{"compound": "otherwise H-covered Si(001)-(2×1) with SB steps (rebonded)", "system": "reaction SiF4(g) → SiF3* + F* (dissociative adsorption) at two neighbouring rebonded atoms at a step's foot (bare Si and bare Si), surface supercell of 4.73 nm²", "method": "r2SCAN+rVV10", "length of the newly formed Si-Si bond in the product [Å]": 2.31, "d(F-Si) of the new bond, product [Å]": 1.61}